DFT results

crystal, symmetry, case, theory, remark, result, experiment
Ga3Al3AsP5, P1, at 1.5 GPa, GGA-PBE, -, hole eff. mass (directional harmonic avg.) 0.266 m₀, -
rhombohedral lithium bismuthate, R-3, -, mBJ, doubtful, hole eff. mass (directional harmonic avg.) 3.032 m₀, -
orthorhombic germanium difluoride, P212121, -, rev-vdW-DF2, -, hole eff. mass (directional harmonic avg.) 2.463 m₀, -
cubic potassium hexabromoselenate, Fm-3m, "+2.25% biaxial strain in (001), no Poisson relaxation", GGA-PBEsol, doubtful, hole eff. mass (directional harmonic avg.) 1.018 m₀, -
Sn3GeSi2N8, Pm, -, DFT-LDA, doubtful, hole eff. mass (directional harmonic avg.) 1.548 m₀, -
CrOI, -, isolated sheet, GGA-PBE, not the ground state; doubtful: the gap is so narrow that the bands may be inverted, hole eff. mass (directional harmonic avg.) 0.473 m₀, -
orthorhombic GeSc2SeTe3, Imm2, (100)-plane biaxial strain: +4.5%, r²SCAN, -, hole eff. mass (directional harmonic avg.) 0.204 m₀; strain energy 32.41 meV atom⁻¹; mean in-plane normal stress in the tension-positive convention 3.491 GPa, -
orthorhombic Ti2LaKO6, Amm2, -, GGA-PBE, doubtful, hole eff. mass (directional harmonic avg.) 1.281 m₀, -
monoclinic SnSi7C8, Pm, applied [010]–[100] shear of +1.5%, DFT-LDA, -, hole eff. mass (directional harmonic avg.) 0.673 m₀, -
orthorhombic lithium metagermanate, Cmc21, -, GGA-PBEsol, doubtful, hole eff. mass (directional harmonic avg.) 2.780 m₀, -
trigonal Mo2Se3Te, P3m1, "+1.5% biaxial strain in (0001), no Poisson relaxation", r²SCAN, -, hole eff. mass (directional harmonic avg.) 0.961 m₀, -
trigonal Ga4Se3S, P3m1, -, vdW-DF, -, hole eff. mass (directional harmonic avg.) 0.272 m₀, -
tetragonal AgRbS, P4/nmm, keeping the RbNaS lattice, PBEsol+D3(BJ), -, hole eff. mass (directional harmonic avg.) 0.911 m₀, -
cubic CdMg3O4, Pm-3m, (111)-plane biaxial strain: -1%, r²SCAN, doubtful, hole eff. mass (directional harmonic avg.) 0.724 m₀, -
tetragonal CoScLiH5, P4/nmm, -, GGA-PBE, doubtful: the gap is so narrow that the bands may be inverted, hole eff. mass (directional harmonic avg.) 0.495 m₀, -
orthorhombic magnesium germanium nitride, Pna21, "ε_[010] = +3%, uniaxial", GGA-PBEsol, -, hole eff. mass (directional harmonic avg.) 0.549 m₀; strain energy 5.732 meV atom⁻¹; axial stress under uniaxial loading (tensile positive) 5.234 GPa, -
monoclinic Al2InSc3N6, Cm, -, DFT-LDA, -, hole eff. mass (directional harmonic avg.) 0.632 m₀, -
monoclinic K5RbBr6, C2/m, -, PBE+D3(BJ), -, hole eff. mass (directional harmonic avg.) 1.313 m₀, -
orthorhombic ZrCe2O6, Immm, (100)-plane biaxial strain: +1.5%, GGA-PBE, doubtful, hole eff. mass (directional harmonic avg.) 2.284 m₀, -
monoclinic antimony pentaselenide, P21/c, -, GGA-PBEsol, -, hole eff. mass (directional harmonic avg.) 0.910 m₀, -
tetragonal Ti2ScKO6, I-42m, -, GGA-PBEsol, -, hole eff. mass (directional harmonic avg.) 1.031 m₀, -
monoclinic MoVTaO8, Cm, P = 5 GPa, GGA-PBEsol, -, hole eff. mass (directional harmonic avg.) 2.151 m₀, -
monoclinic GeSi2N4, Cc, (001)-plane biaxial strain: -2.25%, GFN1-xTB (tight binding), doubtful, hole eff. mass (directional harmonic avg.) 2.575 m₀, -
tetragonal Al5As2Sb3, I-4m2, -, mBJ, -, hole eff. mass (directional harmonic avg.) 0.254 m₀, -
trigonal titanium dioxide, P3221, -, mBJ, doubtful, hole eff. mass (directional harmonic avg.) 2.401 m₀, "TiO2 (anatase, I41/amd): hole mass = 0.8 m_e"
SrBiO3, P21/c, -, GGA-PBEsol, doubtful, hole eff. mass (directional harmonic avg.) 0.942 m₀, -
In2Ge2O7, Fd-3m, -1% biaxial strain in the (001) plane, r²SCAN, doubtful, hole eff. mass (directional harmonic avg.) 1.799 m₀, -
LiCaP, P-62m, +2% biaxial strain in the (0001) plane, DFT-LDA, -, hole eff. mass (directional harmonic avg.) 0.310 m₀, -
orthorhombic Cd2SeSO8, Amm2, (001)-plane biaxial strain: -0.8%, GLLB-SC, -, hole eff. mass (directional harmonic avg.) 1.944 m₀, -
hexagonal TiSiC2, P63mc, (0001)-plane biaxial strain: +1.5%, GGA-PBE, doubtful, hole eff. mass (directional harmonic avg.) 0.767 m₀, -
rhombohedral GeZrO4, R-3m, -, r²SCAN, -, hole eff. mass (directional harmonic avg.) 1.503 m₀, -
Ba3B2As4, P212121, +2% biaxial strain in the (010) plane, GGA-PBEsol, -, hole eff. mass (directional harmonic avg.) 2.212 m₀; strain energy 3.397 meV atom⁻¹; mean in-plane normal stress in the tension-positive convention 0.874 GPa, -